Simulation summary

- Ba2IrO4 [I4/mmm], cadmium substituting for iridium (CdIr), 1/5 substitution: PET-OMat-S (machine-learned potential) substitutional energy -1.5 eV
- Ti7VSi8 [Pmmm], tantalum substituting for titanium (Ta(Ti)) (site 5 of 5), 1/14 substitution: optB86b-vdW (remark: doubtful: it includes the strain energy of another functional's geometry) substitutional energy 0.7 eV
- In4BSb5 [Cm], gallium substituting for indium (GaIn) (site 1 of 2), 1/12 substitution: DFT (r2SCAN) substitutional energy 0.0 eV
- Ca2Cu4GeAs3 [C222], lead substituting for arsenic (PbAs) (4-fold site), 1/9 substitution: vdW-DF3-opt1 (remark: doubtful: it includes the strain energy of another functional's geometry) substitutional energy 1.0 eV
- Sc2CrC2 [C2/m], lutetium substituting for scandium (LuSc) (4-fold site), 1/12 substitution: DFT (r2SCAN) substitutional energy 0.2 eV
- Ni2AuSn4 [R-3m], indium substituting for gold (InAu), 1/4 substitution: DFT (LDA) (remark: doubtful: it includes the strain energy of another functional's geometry) substitutional energy 0.7 eV
- Y4Ru3Rh [P4/mmm], Ag substituting for Ru (site 2 of 3), 1 in 12: DFT (r2SCAN) substitutional energy -0.5 eV
- LaIrAl6 [P4/mmm], Y substituting for La, 1 in 4: PBEsol+SOC substitutional energy 0.5 eV
- RaCd2Sb2 [P-3m1], indium substituting for cadmium (InCd), 1/12 substitution: DFT-PBEsol substitutional energy 0.4 eV
- rock-salt InP [Fm-3m], Ti substituting for In, 1 in 16: DFT (r2SCAN) substitutional energy -1.5 eV
- Rb2Cu2HfTe4 [C222], selenium substituting for tellurium (SeTe), 1/16 substitution: hybrid DFT (HSE06) substitutional energy -0.5 eV
- Ba8Pd3Cu [R-3m], In substituting for Pd, 1 in 6: rev-vdW-DF2 (remark: doubtful: it includes the strain energy of another functional's geometry) substitutional energy 1.3 eV
- Cu3PSe4 [Pmn21], Pt substituting for Cu (site 2 of 2), 1 in 12: DFT (LDA) (remark: doubtful: it includes the strain energy of another functional's geometry) substitutional energy 1.1 eV
- MgTa2O6 [P42/mnm], Zr substituting for Ta, 1 in 8: DFT (LDA) (remark: doubtful: it includes the strain energy of another functional's geometry) substitutional energy 1.1 eV
- Nb5Si3 [Fmmm], Pb substituting for Nb (4-fold site), 1 in 20: DFT (r2SCAN) substitutional energy 5.2 eV
- Ge3P4 [P-43m], In substituting for Ge, 1 in 24: r²SCAN+SOC substitutional energy 0.3 eV
- Cd3S2Se [Fdd2], Te substituting for Se, 1 in 4: SevenNet-0 (machine-learned potential) substitutional energy 0.4 eV
- CaNi6As4 [P-6m2], zinc substituting for nickel (ZnNi) (11-fold site), 1/18 substitution: DFT (r2SCAN) substitutional energy 0.7 eV
- Hf3Sn2S2Se8 [P-3m1], antimony substituting for tin (SbSn), 1/6 substitution: mBEEF (remark: doubtful: it includes the strain energy of another functional's geometry) substitutional energy 0.9 eV
- K2InBiCl6 [R3], barium substituting for potassium (BaK) (site 2 of 2), 1/8 substitution: BLYP (remark: doubtful: it includes the strain energy of another functional's geometry) substitutional energy -0.7 eV
- GeSiO4 [Cmmm], arsenic substituting for oxygen (AsO) (next to 2 Ge and 1 Si), 1/32 substitution: hybrid DFT (HSE06) substitutional energy 10.1 eV
- NaCdSb [P4/nmm], Cu substituting for Cd, 1 in 8: PET-MAD-S 1.6 (machine-learned potential) substitutional energy 0.6 eV
- Pb7STe6 [P-1], indium substituting for lead (InPb) (site 4 of 4), 1/14 substitution: DFT (r2SCAN) substitutional energy 0.6 eV
- omega-phase titanium, substitutional bismuth (BiTi) (11-fold site), 1/36 substitution: r²SCAN+rVV10 substitutional energy 0.2 eV
- Ca2Mg3Zn [R-3m], indium substituting for zinc (InZn), 1/4 substitution: PET-MAD-S 1.6 (machine-learned potential) substitutional energy -0.8 eV
- MgZr6Sn [P-6m2], tantalum substituting for zirconium (TaZr) (site 1 of 2), 1/18 substitution: hybrid DFT (HSE06) substitutional energy 0.6 eV
- PtS (platinum(II) sulfide) [P42/m], zirconium substituting for platinum (ZrPt) (site 1 of 3), 1/16 substitution: PET-OMat-S (machine-learned potential) substitutional energy -2.2 eV
- MgTiIrGa [F-43m], tantalum substituting for titanium (TaTi), 1/16 substitution: AM05 (remark: doubtful: it includes the strain energy of another functional's geometry) substitutional energy 1.5 eV
- Mo5B2P [Fmmm], selenium substituting for phosphorus (SeP), 1/4 substitution: DFT (LDA) (remark: doubtful: it includes the strain energy of another functional's geometry) substitutional energy 2.3 eV
- Sr5InGa5 [P-6m2], lanthanum substituting for strontium (LaSr) (5-fold site), 1/15 substitution: optB88-vdW (remark: doubtful: it includes the strain energy of another functional's geometry) substitutional energy -0.2 eV
- Ga4AlAs5 [I-4], tin substituting for aluminum (SnAl), 1/4 substitution: PET-OMat-S+D3(BJ) (machine-learned potential) substitutional energy 1.0 eV
- AgZn3InS5 [P1], antimony substituting for sulfur (SbS) (site 2 of 10), 1/20 substitution: DFT (LDA) (remark: doubtful: it includes the strain energy of another functional's geometry) substitutional energy 3.3 eV